orthorhombic Hf₄Nb₄InSn intermetallic (No. 65) / DFT-PBEsol (remark: without LO-TO splitting) / maximum zone-center phonon frequency (no LO-TO splitting) 222 1/cm
orthorhombic Hf₂ZrTiO₈ (hafnium zirconium titanium oxide) (No. 35), (001) biaxial strain, ε_∥ = +2.4%, ε_⊥ = 0 / DFT-PBEsol / energy difference ΔE with respect to the unstrained lattice 18.45 meV per atom / half-trace of the in-plane stress tensor (compression negative) 9.630 GPa